DFT results

Crystal  Symmetry  Case  Functional  Result
Li2Cd2PAs  R3m  on the lattice of Li2Cd2PSb  r2SCAN  average nearest-neighbor distance 2.747 Å; average nearest-neighbor distance at the 8-coordinate As site 2.788 Å
AuCu3  P6_3/mmc, hexagonal  same cell size and shape as PdCu3  r2SCAN  average nearest-neighbor distance 2.534 Å; average nearest-neighbor distance at the 12-coordinate Au site 2.612 Å
ordered Sn0.3Si0.7  I-4m2, tetragonal  (001) plane strained biaxially by -1.5%, remaining dimensions unchanged  r2SCAN  average nearest-neighbor distance 2.445 Å; shortest Si–neighbor distance in the first coordination shell 2.378 Å; maximum first-shell bond length around silicon 2.538 Å
Rb2YScS4  P-3m1  on the lattice of Cs2YScS4  r2SCAN  average nearest-neighbor distance 2.902 Å; average nearest-neighbor distance at the 6-coordinate Rb site 3.426 Å